First-principles data

Within the Bethe-Salpeter equation for an X-ray absorption spectrum (on r²SCAN's bands), trifluorosulfonium tetrafluoroborate [No. 146] is found to have a BSE absorption cross-section at the first S K-edge peak of 1.50 Mb.
SiSF8 [R3] was studied in the Bethe-Salpeter equation for an X-ray absorption spectrum (on r²SCAN's bands), where its BSE absorption cross-section at the first S K-edge peak equals 1.45 Mb.
Within the Bethe-Salpeter equation for an X-ray absorption spectrum (on r²SCAN's bands), SiS₂F₁₂ [No. 148] is found to have a BSE absorption cross-section at the first S K-edge peak of 1.53 Mb.
ordered CuIn₀.₅Al₀.₅Se₀.₅S₁.₅ [No. 1] was studied in the Bethe-Salpeter equation for an X-ray absorption spectrum (on r²SCAN's bands) (remark: at one of S's 3 sites), where its BSE absorption cross-section at the first S K-edge peak equals 0.15 Mb.
Within the Bethe-Salpeter equation for an X-ray absorption spectrum (on r²SCAN's bands), rosickyite (sulfur) (remark: at one of S's 8 sites) is found to have a BSE absorption cross-section at the first S K-edge peak of 0.58 Mb.